DFT results

formula  symmetry  system  theory  remark  result  experiment
orthorhombic Ga2S3  Imm2, no. 44  -  r²SCAN  -  strongest Raman line 215 cm-1; strongest Raman line percent of area 62; strongest Raman line efficiency 1500 ×10⁻⁹ per cm per sr; total Raman efficiency 2400 ×10⁻⁹ per cm per sr; mean electronic permittivity 5.47  Ga2S3 (γ, F-43m): electronic permittivity = 5.8 (298 K, infrared reflectivity)
monoclinic PtSeS  P21/m, no. 11  -  r²SCAN+rVV10 and r²SCAN  -  hole Frohlich coupling 0.089; hole polaron binding 3.1 meV; hole polaron mass 0.90 m_e; mean longitudinal polar phonon 35 meV  -
BaDy2PdO5  P4/mbm  -  r²SCAN  without LO-TO splitting  highest zone-center phonon 716 cm-1  -
tetragonal Be2SnGeAs4  I-4, no. 82  electron transport  r²SCAN with spin–orbit coupling  The undoped crystal's own electrons and holes change the coefficient by 10 μV/K or more up to 10¹⁸ per cm³ at 900 K, and the second set's often at heavier doping and lower temperature too. Those values hang on the gap, and on giving electrons and holes the same relaxation time. r2SCAN usually makes a gap too narrow. HSE06 gives these bands a gap of 1.19 eV  Seebeck coefficient at 300 K (doping 1e+18 per cm³) -453 μV/K; Seebeck coefficient at 300 K (doping 1e+19 per cm³) -263 μV/K; Seebeck coefficient at 300 K (doping 1e+20 per cm³) -112 μV/K; Seebeck coefficient at 300 K (doping 1e+21 per cm³) -40 μV/K  -
orthorhombic AgCu2PS4  Pmn21, no. 31  -  r²SCAN  signs depend on the cell's orientation  second-harmonic coefficient (d33) -21.2 pm/V; second-harmonic coefficient (d32) 15.2 pm/V; second-harmonic coefficient (d31) 7.99 pm/V  -
monoclinic FeV2O6  C2/m, no. 12  300 K  r²SCAN+U  -  frequency below which heat is carried (50%) 96 cm-1; frequency below which heat is carried (90%) 497 cm-1  -
monoclinic Ba2LaWO6  C2/m, no. 12  -  r²SCAN+U  -  nearest neighbours (W–O) 1.92 Å; nearest neighbours (La–O) 2.37 Å; nearest neighbours (Ba–O) 2.74 Å  -
triclinic YO2  P-1, no. 2  300 K  r²SCAN  -  frequency below which heat is carried in 100 nm grains (50%) 93 cm-1; frequency below which heat is carried in 100 nm grains (90%) 255 cm-1  -
tetragonal SrCu2O4  I41/a, no. 88  -  r²SCAN  -  rms displacement along one axis at 0 K (Sr) 0.039 Å; rms displacement along one axis at 0 K (Cu) 0.037 Å; rms displacement along one axis at 0 K (O) 0.055 Å  -
tetragonal InF  P4/nmm, no. 129  electron transport  r²SCAN with spin–orbit coupling  The undoped crystal's own electrons and holes change the coefficient by 10 μV/K or more up to 10²⁰ per cm³ at 300 K, up to 10²¹ at 600 K and up to 10²¹ at 900 K, and the second set's often at heavier doping and lower temperature too. Those values hang on the overlap, and on giving electrons and holes the same relaxation time. r2SCAN can close a real gap. HSE06 gives these bands no gap  Seebeck coefficient at 600 K (doping 1e+18 per cm³) -14 μV/K; Seebeck coefficient at 600 K (doping 1e+19 per cm³) -15 μV/K; Seebeck coefficient at 600 K (doping 1e+20 per cm³) -15 μV/K; Seebeck coefficient at 600 K (doping 1e+21 per cm³) -17 μV/K  -
tetragonal BaSrCu2S2F2  P4mm, no. 99  -  r²SCAN  -  elastic constant (C11) 127 GPa; elastic constant (C12) 33.7 GPa; elastic constant (C13) 52.7 GPa; elastic constant (C33) 99.8 GPa; elastic constant (C44) 39.3 GPa; elastic constant (C66) 22.8 GPa  -
Zn(NH3)2Se4  P21  electrons  HSE06 with spin–orbit coupling  -  Seebeck coefficient at 600 K (doping 1e+18 per cm³) -604 μV/K; Seebeck coefficient at 600 K (doping 1e+19 per cm³) -406 μV/K; Seebeck coefficient at 600 K (doping 1e+20 per cm³) -210 μV/K; Seebeck coefficient at 600 K (doping 1e+21 per cm³) -63 μV/K  -